Calculated properties

Q: What does r²SCAN give for an O atom (bonded to 2 In and 1 Zn; to 3 In and 1 Zn without the defect; 3.77 Å from the defect) at an O vacancy holding one H (charge -1; as H on metal; the missing O was bonded to 2 In and 1 Ga; nearest metals In at 1.9 Å, Ga at 1.9 Å, In at 2.1 Å, Zn at 3.9 Å and Zn at 3.9 Å) in amorphous InGaZnO4 of low density (5.53 g/cm³) (remark: not checked against measurements; a learned potential made the glass; metals trap two of the electrons, and in HSE06 such forms are almost never as stable as charge +1; without the cell's charged background, about 0.2 eV higher per unit of positive charge; with the core hole its sign may differ)?
A: The initial-state ΔBE(O 1s) vs. the O mean in the defect-free film is -0.35 eV and the initial-state O 1s core-level binding energy shift relative to the same atom in the defect-free structure is -0.09 eV.